Simulation summary

* strontium niobium nitride (Sr2NbN3) (C2/c, No. 15), ε_biax = +1% in the (001) plane: HSE longest Sr–X distance (X = first-shell neighbor) 2.829 Å, strain perpendicular to the (001) plane -0.608 %
* Tl2CdSiS4 (I-42m): HSE calculated min. direct gap 1.747 eV, harmonic average of the effective mass of holes over crystal directions 0.731 m0
* intermetallic VMo8 (I4/mmm, No. 139): r²SCAN mean density of states in a window of roughly ±0.2 eV centred on EF 0.518 states/eV per atom, GH 122.5 GPa, VRH-averaged elastic modulus E 318.4 GPa, elastic stiffness constant C11 486.1 GPa, elastic stiffness constant C12 161.0 GPa, elastic stiffness constant C13 151.3 GPa
* InBi2 (P6/mmm), -0.8% uniaxial strain along [1-100]: GGA-PBEsol cell volume per atom 29.9 Å³ per atom
* calcium chromium oxide (Ca6Cr2O) (Fm-3m, No. 225): GGA-PBEsol (remark: not the ground state; without LO-TO splitting) maximum zone-center phonon frequency (no LO-TO splitting) 278 cm⁻¹
* Al2AsIn4P5 (P3m1, No. 156), ε_biax = +0.8% in the (0001) plane: GGA-PBEsol electron effective mass m* 0.08 m0
* yttrium iron indium sulfide (Y3FeInS7) (P6_3, No. 173): PET-OMat-S (machine-learned potential) (remark: without LO-TO splitting) maximum zone-center phonon frequency (no LO-TO splitting) 367 cm⁻¹
* 3R-niobium(IV) sulfide: HSE06+D3(BJ) E_f -1.26 eV per atom; vs experimental value: NbS2 (phase not stated): formation enthalpy -356 kJ/mol, or -1.23 eV/atom (298.15 K)
* CuMoF6 (P63/mmc): GGA-PBEsol E_f -1.85 eV per atom
* beryllium mercury zinc selenide (Be3HgZn3Se7) (R3m, No. 160): SevenNet-0 (machine-learned potential) lowest zone-center optical phonon frequency (negative if imaginary) 25.49 cm⁻¹
* C3Hf4O (R-3m, No. 166): GGA-PBEsol (remark: without LO-TO splitting) maximum zone-center phonon frequency (no LO-TO splitting) 656 cm⁻¹
* tin indium bismuth telluride (SnInBiTe4), two-dimensional crystal, +3% uniaxial strain along the shortest lattice vector, other dimensions fixed: HSEsol (remark: doubtful) EA 4.28 eV
* intermetallic RuCo4Ni3 (Pmm2, No. 25): r²SCAN (remark: doubtful) bulk modulus 217 GPa
* C8H6N2O2Se4 (P-1, No. 2), (100)-plane biaxial strain: +1.6%, cell clamped out of plane: rev-vdW-DF2 harmonic average of the effective mass of holes over crystal directions 0.539 m0
* Cu3Au-type Pt3Ti, uniaxial [001] strain of +1%: PET-OMAD-S (machine-learned potential) E_strained − E_unstrained 1.103 meV per atom, stress along the uniaxial loading direction (positive for tension) 2.394 GPa
* CN3Nb2V2 (Cmmm, No. 65): RPA@r2SCAN E_f -0.91 eV per atom